DFT results

merwinite (Ca$_{3}$MgSi$_{2}$O$_{8}$), (100)-oriented surface, outermost layer O (out of CaO$_{2}$), subsurface CaO (out of CaO$_{2}$) and Si | r2SCAN | outer atoms move out from slab middle (O): -0.39 Å
La2Cu2O5 (space group C2/c), (001) surface, ending in Cu over CuO2 | r2SCAN | outer atoms move out from slab middle (Cu): -0.26 Å
orthorhombic intermetallic TaPt$_{3}$ (010) surface (space group Pmmn), outermost layer a half-occupied layer of Pt, subsurface TaPt | r2SCAN | outer atoms move out from slab middle (Pt): -0.18 Å
Ca3SiO (space group Imma), (110) surface, ending in half a plane of CaSi over Ca | r2SCAN | outer atoms move out from slab middle (Ca): -0.16 Å | outer atoms move out from slab middle (Si): -0.11 Å
tetragonal zinc beryllium sulfide (Zn$_{3}$BeS$_{4}$) (space group I-42m), (001)-oriented surface, outermost layer a half-occupied layer of Zn, subsurface 2 S | r2SCAN | outer atoms move out from slab middle (Zn): -1.03 Å
InMo$_{6}$S$_{8}$ Chevrel phase (11-20) surface, outermost layer S, subsurface S | r2SCAN | outer atoms move out from slab middle (S): 0.02 Å
orthorhombic strontium magnesium germanide (SrMgGe) (space group Pnma), (001)-oriented surface, outermost layer Sr, subsurface Ge | r2SCAN | outer atoms move out from slab middle (Sr): 0.09 Å
tetragonal magnesium manganese germanide (MgMnGe) (space group P4/nmm), (101)-oriented surface, outermost layer Mg, subsurface Mn | r2SCAN | outer atoms move out from slab middle (Mg): -0.45 Å
wurtzite GaP (10-10) surface (space group P6$_{3}$mc), outermost layer GaP, subsurface GaP | r2SCAN | outer atoms move out from slab middle (Ga): -0.48 Å | outer atoms move out from slab middle (P): 0.19 Å
monoclinic Ca$_{3}$Ge$_{2}$As$_{4}$ (100) surface (space group P2$_{1}$/c), outermost layer Ca (out of CaGe), subsurface a half-occupied layer of As, As, Ge (out of CaGe) and 2 Ca | r2SCAN | outer atoms move out from slab middle (Ca): -0.91 Å
orthorhombic molybdenum cobalt phosphide (MoCoP) (space group Pnma), (210)-oriented surface, outermost layer P, subsurface Mo | r2SCAN | outer atoms move out from slab middle (P): 0.01 Å
monoclinic RuPS (010) surface (space group P2$_{1}$/c), outermost layer PS, subsurface 2 Ru | r2SCAN | outer atoms move out from slab middle (S): 0.01 Å | outer atoms move out from slab middle (P): -0.07 Å